Calculated properties

According to hybrid DFT (HSE06), AlGaAsSb(11-20) surface (P3m1) (8.5 Å film) has a calculated direct band gap of 1.787 eV.

At the DFT (PBEsol) level, InAgKCsBr6 (F-43m) shows a formation energy from the elements of -1.2 eV/atom.

At the DFT (PBEsol) level, the point defect Si_Co^× in NiCoHfSi2 (I-4m2) (25-atom cell) shows an average outward relaxation of the first-neighbor shell around the defect of 0.141 Å and a maximum host-atom displacement Δr_max of 0.142 Å.

At the DFT (r2SCAN) level, Sn3MgO4 (P-1) shows an effective mass of electrons of 0.53 m_e.

At the PBE+D3(BJ) level, a 2D sheet of 1T-tin diselenide (P-3m1) (1 layer) shows a cleavage energy of 0.4 J m-2.

According to PW91, Nb3Te4(0001) surface (P63/m) (9.0 Å film) has a calculated E_gap of 0.0 eV. Experiment gives bulk Nb3Te4 (Nb3Te4 type, P63/m) a band gap of 0 eV (a metal, no gap).

According to rev-vdW-DF2, a neutral S-on-Se antisite (next to 3 W) in WHfS2Se2 (P3m1) (24-atom cell) has an average outward relaxation of the first-neighbor shell around the defect of -0.032 Å and a maximum host-atom displacement Δr_max of 0.032 Å.

At the DFT (PBE) level, the point defect Hf_La in LuLaF6 (P2/m) (1 in 4) (remark: doubtful: it includes the strain energy of another functional's geometry) shows a substitution energy of 3.8 eV.